Computed values

* MoNiCu (P-6m2): GGA-PBEsol lowest optical-branch frequency at the BZ center (negative for an imaginary mode) 111.4 1/cm